chalcopyrite CuGaS2, under biaxial strain of +1.5% in the (001) plane, other dimensions fixed | r²SCAN | strain-induced change in total energy: 4.709 meV atom⁻¹ | half-trace of the in-plane stress tensor (compression negative): 2.601 GPa
epsilon-FeSi-type NiSi, biaxial ε_∥ = -1%, (001) plane | MACE-MPA-0 (machine-learned potential) | strain-induced change in total energy: 1.841 meV atom⁻¹ | half-trace of the in-plane stress tensor (compression negative): -2.643 GPa
MgZnSeS (P1), +2.4% biaxial strain in the (001) plane | PET-MAD-S 1.6 (machine-learned potential) | strain-induced change in total energy: 7.163 meV atom⁻¹ | half-trace of the in-plane stress tensor (compression negative): 2.165 GPa
hexagonal V2GaC (P6_3/mmc), biaxial ε_∥ = -1.5%, (0001) plane | SevenNet-0 (machine-learned potential) | strain-induced change in total energy: 3.788 meV atom⁻¹ | half-trace of the in-plane stress tensor (compression negative): -3.446 GPa
quartz (SiO2) (P3_221), biaxial ε_∥ = +2%, (0001) plane | non-SCC DFTB (tight binding) | strain-induced change in total energy: 2.236 meV atom⁻¹ | half-trace of the in-plane stress tensor (compression negative): 1.401 GPa
Sr2HfO4 (Pbam), +1.5% biaxial strain in the (001) plane | r2SCAN+D3(BJ)-ATM | strain-induced change in total energy: 5.183 meV atom⁻¹ | half-trace of the in-plane stress tensor (compression negative): 3.682 GPa
wurtzite GaN (P6_3mc), biaxial ε_∥ = +2%, (10-10) plane | GFN1-xTB (tight binding) | strain-induced change in total energy: 6.235 meV atom⁻¹ | half-trace of the in-plane stress tensor (compression negative): 3.746 GPa
lime (CaO), biaxial ε_∥ = -1%, (111) plane | AM05 | strain-induced change in total energy: 2.090 meV atom⁻¹ | half-trace of the in-plane stress tensor (compression negative): -2.491 GPa
rhombohedral Bi2S2Se (R-3m), uniaxial [1-100] strain of +1.6% | r2SCAN+D3(BJ) | strain-induced change in total energy: 1.468 meV atom⁻¹ | uniaxial stress (tension positive): 1.105 GPa
cubic ZnS, biaxial ε_∥ = -3%, (111) plane | PET-MAD-S 1.6 (machine-learned potential) | strain-induced change in total energy: 17.60 meV atom⁻¹ | half-trace of the in-plane stress tensor (compression negative): -5.003 GPa
BiInO3 (Pna21), +2.4% biaxial strain in the (001) plane | r2SCAN+D4 | strain-induced change in total energy: 9.435 meV atom⁻¹ | half-trace of the in-plane stress tensor (compression negative): 4.529 GPa
GeTiO4 (Cc), -2% biaxial strain in the (100) plane | SevenNet-0 (machine-learned potential) | strain-induced change in total energy: 0.596 meV atom⁻¹ | half-trace of the in-plane stress tensor (compression negative): -0.200 GPa